First-principles data

GaB2N2As in P3m1 by r2SCAN+rVV10 => formation energy -0.14 eV/atom
MnMg4Se2Te3 in Imm2 by PET-OMat-S (machine-learned potential) (remark: not the ground state) => formation energy -0.86 eV/atom
AlZn2Ti3 in P4/mmm by HSE06 (remark: doubtful: it includes the strain energy of another functional's geometry) => formation energy -0.25 eV/atom
Ra3BaF8 in Pm-3m by PBEsol => formation energy -3.81 eV/atom
Sn3Tl7 in C2/m by SevenNet-0 (machine-learned potential) (remark: doubtful: it relaxed to a cell whose proportions differ from the given one's by over 8%) => formation energy -0.01 eV/atom
GaAl3P3Sb in Amm2 by r2SCAN+SOC => formation energy -0.53 eV/atom
ordered InP0.5Sb0.5 in Cm by OFR2 => formation energy -0.22 eV/atom
HfSi2GeO8 in Cmmm by PBEsol => formation energy -2.63 eV/atom
Zr2CaSeO8 in Cmmm by HSE06 => formation energy -2.40 eV/atom
Li4Cs4Te3Se in I4mm by r2SCAN => formation energy -1.29 eV/atom
PbSn2Si in P3m1 by HSE06 => formation energy 0.22 eV/atom
CdHf2N in Cmcm by PBEsol => formation energy -1.02 eV/atom
TiTaC2 in P-6m2 by SCAN => formation energy -0.11 eV/atom
Cu2LuLaO2Te2 in P4mm by MACE-MPA-0+D3(BJ) (machine-learned potential) => formation energy -1.92 eV/atom
CdK2Br4 in C2/m by HSE06 => formation energy -1.54 eV/atom
GaInSeTe in P3m1 by rVV10 => formation energy -0.37 eV/atom